First-principles data

bare (0001) face of cobalt, reaction CoCp2 → Co(C5H5)* + C5H5* (CoCp2 = bis(cyclopentadienyl)cobalt) at a full inhibitor layer of bis(dimethylamino)dimethylsilane (bound by SiMe2(NMe2)2 → SiC6H17N2* + ½ H2; 0.7 per nm²), cell footprint 1.47 nm², gas pressure set to 10 Pa by transition-state theory on rev-vdW-DF2//r2SCAN+rVV10 (remark: not checked against measurements; from a constrained structure, not a true saddle; the inhibitors move aside, over an unknown barrier; with estimated vibrations) => log10 of the site-normalised net rate (s⁻¹) at 150 °C, parallel reactions not considered -3.5, log10 of the site-normalised net rate (s⁻¹) at 250 °C, parallel reactions not considered -3.0, log10 of the site-normalised net rate (s⁻¹) at 350 °C, parallel reactions not considered -2.7
GaN, Fe-on-Ga substitution (Fe_Ga), charge -1, spin 2, about Cs symmetry, nucleus: Fe with 4 N at 2.03 to 2.06 Å, part of the defect and with the most spin by PBEsol on HSE06 geometries (remark: transition-metal guests' couplings missed their lab check; not a gapped ground state in this method; the orbital term is left out, and may be large) => ⁵⁷Fe isotropic HFC constant -11.7 MHz, iron-57 axial hyperfine constant (A∥ − A_iso)/2 2.06 MHz
dissociation of adsorbed SiCl4 into adsorbed SiCl3 and Cl on N-covered, Si-terminated tetragonal MoSi2(112) (7.3 N nm⁻²), 1.24 nm² surface supercell by harmonic transition-state theory on rev-vdW-DF2 (remark: this method missed its lab check on clean surfaces' barriers; the surface itself rearranges; the layer rearranges into a lower form than its reference; the layer has a lower arrangement that the search missed; may include a further rebuilding of the surface) => log10 k_b (s⁻¹ per site, unit coverages) at 300 °C -1.9
cleavage of the SnH3–vinyl bond upon electron attachment to the isolated molecule to give SnH3 and the C2H3⁻ anion by B2GP-PLYP-D3(BJ)//ωB97X-D3(BJ) (remark: not checked against measurements) => thermochemical threshold at 0 K 2.65 eV
bare W(110) versus amorphous Si3N4 with 4.3 NH2 and 4.3 NH per nm², initial uptake of MoF6 after the inhibitor aniline (100 Pa; a layer with a one-molecule gap in each cell wherever it stays), precursor pressure at the surface 10 Pa by transition-state theory on r2SCAN+rVV10 (no better than guessing on published processes) (remark: this method missed its lab check on sticking probabilities; first steps on ideal surfaces, not a film's selectivity; one patch of a glass that a learned potential made; the slab has a lower form; this approach missed its lab check on selectivity; uptake on W(110) is rough) => log10 of the uptake rate ratio of W(110) to Si3N4 at 250 °C 0.2, log10 of the uptake rate ratio of W(110) to Si3N4 at 400 °C 1.0, log10 of the uptake rate ratio of W(110) to Si3N4 at 550 °C 1.7
amorphous Si44O66 (SiOₓ, x = 1.5), reaction Si-Si + NH3 → Si-NH2 + H-Si of one molecule with one Si-Si bond, one 2.42 Å bond screened for low saddle-point energy, nearest neighbours 2 O plus 2 Si for the attacked Si and 2 O plus 2 Si for the leaving Si, whose remaining bonds lie 102°, 111° and 117° from this one by rev-vdW-DF2 on r2SCAN+rVV10 geometries (remark: not checked against measurements; the glass is a bond-switching model) => energy of the unreacted molecule adjacent to the bond vs. the isolated molecule and guest-free glass -0.20 eV
low-density amorphous InGaZnO4 (5.53 g/cm³), O atom (bonded to 1 In and 2 Ga; 2.79 Å from the defect) at interstitial H (charge -1; as a hydroxyl; nearest metals Zn at 2.5 Å, Ga at 2.6 Å, In at 2.7 Å, Zn at 2.8 Å and Ga at 3.0 Å) by LAK on r2SCAN geometries (remark: such values missed their lab check; a learned potential made the glass; the structure isn't a minimum in HSE06; metals trap two of the electrons, and in HSE06 such forms are almost never as stable as charge +1; includes a lasting rearrangement of the glass) => nuclear quadrupole coupling constant C_Q of ¹⁷O 6.31 MHz
polar orthorhombic (Pca21) HfO2 with Sc on 6.25% of the cation sites and compensating vacancies on 1.56% of the O sites, (001) film at -1% biaxial strain, one quasi-random Hf30Sc2O63 cell by r2SCAN+rVV10 (remark: not checked against measurements) => one third of the trace of the static dielectric tensor at fixed strain 20.0, ε_zz^S (static, z along the film normal) 21.2, mean electronic dielectric constant 4.70, ε_aa(0) at fixed strain, a being the long axis 17.9, b-axis static k value at fixed strain 21.0, κ along the polar axis c (static, fixed strain) 21.2
In-Ga-Zn oxide (amorphous, 1:3:2 metal atomic ratio), In atom (bonded to 6 O at 2.04 to 2.48 Å), defect-free quenched configuration #1 by HSE06 on r2SCAN geometries (remark: such values missed their lab check, which had only other elements; a learned potential made the glass) => indium-115 quadrupolar coupling C_Q 353 MHz
O vacancy near the o-HfO2(100)/a-SiO2 interface, 0.7 Å into the orthorhombic HfO2 from interface 1, total charge +1, reaction: H in the O vacancy → the vacancy + H on a nearby anion by r²SCAN (remark: one path at one site in one model; not checked against measurements) => forward barrier height 3.20 eV, reverse activation energy 0.36 eV, ΔE = E_final − E_initial 2.84 eV
one Ta atom on a free-standing trigonal-prismatic (1H) TaS2 monolayer missing one S atom from its upper face, adsorption site on approach from below by rev-vdW-DF2 => net Bader charge of Ta 1.19 e, Hirshfeld atomic spin moment, Ta 0.00 μ_B, N↑ − N↓ 0 μ_B, nearest-neighbour Ta–S distance 2.27 angstrom, shortest Ta-Ta separation 2.87 angstrom
F/NH-terminated amorphous Si3N4 (4.3 F nm⁻², 4.3 NH nm⁻²), reaction N-H* + Ru(tmm)(CO)3 → N-Ru(CO)3(tmm·H)* (Ru(tmm)(CO)3 = tricarbonyl(trimethylenemethane)ruthenium), cell footprint 1.16 nm², gas pressure set to 10 Pa by transition-state theory on optB88-vdW//r2SCAN+rVV10 (remark: r2SCAN+rVV10 missed its lab check on sticking probabilities; its edge-sharing tetrahedra may be unusually reactive; one patch of a glass that a learned potential made; the saddle may be that of another motion; the slab has a lower form) => Arrhenius E_a of the reaction from the adsorbed state at 250 °C 1.36 eV, log10 of the first-order rate constant for reaction of the adsorbed species, in s⁻¹, at 250 °C -0.6, log10 of the backward rate constant (s⁻¹) at 250 °C 2.5, log10 of the forward turnover frequency in s⁻¹ at 250 °C, neglecting the reverse reaction -6.8
bare W(110), reaction Hf(NMe2)4 → C8H23HfN4* + H* (by C-H scission; Hf(NMe2)4 = tetrakis(dimethylamido)hafnium) at a full inhibitor layer of 3-hexyne (bound by hexyne → C6H9* + ½ H2; 3.4 per nm²), 1.48 nm² cell by optB88-vdW//r2SCAN+rVV10 (remark: not checked against measurements; a product has no bond to the surface, and might desorb) => ΔE_r for forming the adsorbed products from the non-interacting reactants 0.02 eV
H at the coincidence interface of Ir(111) with β-Si3N4(0001), one solute atom per 1.60 nm², matched at 25:3 surface cells, rotated by 30°, Si3N4 strained by 3.2% and 3.2% by PBEsol (remark: not checked against measurements; an idealized interface, with no sites tried inside the Si3N4) => E_seg at the most stable segregation site, relative to an interstitial site in bulk Ir (negative if bound) -1.32 eV
amorphous SiO2 with a methylated surface, used as a model of SiOCH, having 2.8 Si-CH3 and 1.4 OH per square nanometer, reaction O-H* + HfCp2Me2 → O-Hf(C5H5)2Me* + CH4 (HfCp2Me2 = bis(cyclopentadienyl)dimethylhafnium), cell footprint 1.45 nm², gas pressure set to 10 Pa by transition-state theory on r2SCAN+rVV10 (remark: this method missed its lab check on sticking probabilities; one patch of a glass that a learned potential made; the slab may have a lower form) => Arrhenius E_a of the reaction from the adsorbed state at 250 °C 0.35 eV, base-10 logarithm of the Arrhenius A factor for reaction from the adsorbed precursor state in s⁻¹ at 250 °C 11.1, log10 of the first-order rate constant for reaction of the adsorbed species, in s⁻¹, at 250 °C 7.8, log10 of the backward rate constant (s⁻¹) at 250 °C -13.7, decadic logarithm of the reaction probability per incident molecule at 250 °C -4.1
gas-phase reaction Al(CH3CH(CH2)CH3)2(Me-amd) → AlH(CH3CH(CH2)CH3)(Me-amd) + CH3C(CH2)CH3, Me-amd: N,N'-dimethylacetamidinate by r2SCAN+rVV10//PBE0-D3(BJ) (remark: not checked against measurements) => ΔH_rxn at 298 K 105.3 kJ/mol
MoP (No. 187), substrate-free layer, 0.8 nm thick, parallel to the (0001) plane, conduction along [1-100] at 300 K, 5 layers of atoms, each face ending in molybdenum by PBEsol on rescaled r2SCAN geometries (remark: not checked against measurements; functionals differ widely on its moments) => G_ball/W (ΔE_F = -0.2 eV) 9.55 G₀/nm, G_ball/W (ΔE_F = -0.1 eV) 9.68 G₀/nm, G_ball/W (ΔE_F = +0.1 eV) 9.21 G₀/nm, G_ball/W (ΔE_F = +0.2 eV) 7.13 G₀/nm
H-passivated Si(100)-2×1 surface made up of H–Si–Si–H dimers, band of the symmetric C-H stretch of CH3 bonded to O (2 modes per cell) at the reacting site after the step Si-H* + Si(nPr)(OMe)3 → Si-Si(nPr)(OMe)2* + MeOH, 1.2 nm² supercell by r2SCAN+rVV10 (remark: the product may have lower forms) => average length of the bonds undergoing the stretching vibration 1.097 angstrom, axial component of the bond's Cartesian interatomic force constant 28.6 eV/Å²
one N atom replacing one O atom in amorphous Ga-Zn oxide (Ga:Zn atomic ratio 1:5), O site originally coordinated by Ga (1.84 Å) and three Zn (1.96, 2.06 and 2.15 Å) by HSE06 (remark: a learned potential made the glass; not checked against measurements, and a related check on crystals missed; one site in one model) => ε(+/−) − E_v 1.08 eV
CCHC(ads) on I-precovered Rh(111) with an I areal density of 4.0 × 10^14 cm⁻², 1.01 nm² surface supercell by rev-vdW-DF2 => minimum bond length from adsorbed-species carbon to surface rhodium 1.94 angstrom, longest C-C bond length in the adsorbate 1.46 angstrom, intramolecular C–H bond length of the adsorbed species 1.10 angstrom
clean 2-layer Ge/Si(001)-2×1, reaction GeH4(g) → GeH3* + H* (dissociative adsorption) at the two atoms of one dimer (bare Ge and bare Ge), surface cell area 2.36 nm² by rev-vdW-DF2//r2SCAN+rVV10 (remark: r2SCAN+rVV10 missed its lab check on barriers) => activation barrier relative to the adsorbed state 0.76 eV, E_TS relative to separated reactants 0.46 eV, reverse activation energy 1.77 eV, overall activation energy, largest rise from any state to a later one 0.76 eV
Mo(CO)6 adsorbed on unsupported graphene, undissociated, 0.77 molecules/nm² by RPBE-D3//r2SCAN+rVV10 (remark: not checked against measurements) => energy of adsorption, negative when adsorption is favorable -0.38 eV
gaseous TaO(OMe)3⁻, doublet, anion of: trimethoxooxotantalum by ωB97X-D3(BJ) (remark: the ion is at best metastable) => shortest centre–ligand Ta–O bond distance 1.761 angstrom, max. central atom-ligand distance d(Ta-O) 2.000 angstrom, minimum bond angle θ(O–Ta–O) 89 degrees, maximum bond angle θ(O-Ta-O) 149 degrees
Al(CH3CH(CH2)CH3)2(CH3) adsorbed on Al-terminated Al3Ti(110) by optB88-vdW//rev-vdW-DF2 (remark: the same calculation in rev-vdW-DF2 missed its lab check on binding energies; some starts fell apart, so it may be short-lived) => G_ads (harmonic), 10 Pa, 200 °C 0.42 eV, G_ads (harmonic), 10 Pa, 300 °C 0.73 eV, G_ads (harmonic), 10 Pa, 400 °C 1.03 eV
Ag (single atom) / free-standing pristine 1L GaSe by r2SCAN+rVV10 (remark: not checked against measurements) => E_b for penetration through the sheet, from the landing site 1.20 eV
product complex of the gas-phase protolysis Ir(MeCp)(chd) + CH3OH → Ir(CH3O)(chd) + MeCpH, singlet; MeCpH: 1-methylcyclopentadiene, chd: 1,3-cyclohexadiene by r2SCAN-D4//ωB97X-D3(BJ) (remark: not checked against measurements) => relative enthalpy ΔH at 298 K (isolated reactants taken as zero) 53.6 kJ/mol
Te on Ga's site in free-standing monolayer GaTe by rev-vdW-DF2 (remark: such values missed their lab check) => ε(−/2−) − E_v 2.19 eV, E_c − ε(−/2−) -0.74 eV, (-1/-2) transition level referenced to vacuum -3.31 eV
AbA-BcB-stacked parallel H-MoTe2 bilayer, P_⊥ = 2 GPa, sites bottom → top, anions uppercase by rev-vdW-DF2 (remark: not checked against measurements) => theoretical VBM–CBM gap 0.78 eV
the reaction H2* → 2 H* on Ru(0001) precovered with 0.6 cymene per nm², 1.59 nm² cell, cymene: p-cymene by RPBE//rev-vdW-DF2 => forward barrier E_a,fwd, referenced to the adsorbed reactant 0.03 eV, activation energy of the reverse reaction from the separately adsorbed products 0.60 eV, E_TS − E(gas-phase reactant) -0.21 eV
perovskite BaTiO3, (001) film at +1% biaxial strain, space group Amm2, pseudocubic axes a ≤ b, single domain at 0 K and fixed strain by PBEsol (remark: the same calculation in r2SCAN+rVV10 missed its lab check; the cell is polar, so this may be a frozen ferroelectric's response) => ΔD/(ε_0 ΔE) normal to the film between E = ±1 MV/cm 181, P(1 MV/cm) − P(0) along the film normal 15.95 μC/cm2, dielectric energy storage density under a field of 1 MV/cm perpendicular to the film 4.85 J/cm³
gas-phase dissociative electron attachment e⁻ + HfCp(NMe2)2 → Hf(NMe2)2⁻ + Cp by ωB97M-V//ωB97X-D3(BJ) (remark: not checked against measurements) => thermochemical threshold at 0 K 4.26 eV
splitting of surface-bound SiClN(CH3)2 into surface-bound N(CH3)2 and SiCl on the Si-terminated (210) face of TiSi (b shortest, a longest) by r2SCAN+rVV10//rev-vdW-DF2 (remark: not checked against measurements) => Δ_rE for separately adsorbed species 0.70 eV